DFT results

* Hf7ZrCN7 (P1, no. 1), neutral vacancy on the N sublattice (site 5 of 7), 32-atom supercell: GGA-PBEsol average displacement of first-nearest-neighbor atoms away from the defect site 0.037 Å, maximum change in position of a host atom 0.070 Å
* fluorite-type cobalt disilicide (Fm-3m, no. 225), neutral vacancy on the Si sublattice, 24-atom supercell: GGA-PBE average displacement of first-nearest-neighbor atoms away from the defect site -0.014 Å, maximum change in position of a host atom 0.014 Å